formula	symmetry	theory	theoretical E$_{gap}$ [eV]
Mo2N3	Cm	DFT-HSE06	0.0